Task: estimate the transition-state theory on r2SCAN+rVV10 (no better than guessing on published processes) result for the initial uptake of bis(ethylcyclopentadienyl)ruthenium after the inhibitor hexafluoroacetylacetone (enol) (100 Pa; a full layer wherever it stays) on bare Ru(0001) vs. amorphous Si3N4, NH2 and NH densities 4.3 and 4.3 nm⁻² (p_precursor = 10 Pa) (remark: this method missed its lab check on sticking probabilities; first steps on ideal surfaces, not a film's selectivity; one patch of a glass that a learned potential made; the slab has a lower form; this approach missed its lab check on selectivity; uptake on Ru(0001) is rough).
Answer: orders of magnitude by which uptake on Ru(0001) is faster than on Si3N4 at 150 °C 34.7, orders of magnitude by which uptake on Ru(0001) is faster than on Si3N4 at 250 °C 27.0 and orders of magnitude by which uptake on Ru(0001) is faster than on Si3N4 at 350 °C 21.9